crystal; symmetry; case; experiment; theory; electron affinity [eV]
rock-salt BaS(1 1 0) surface; #225; t_film = 9.1 Å; BaS (cubic, Fm-3m): electron affinity = 0.84 eV (800 K); PBEsol+D3(BJ); 1.85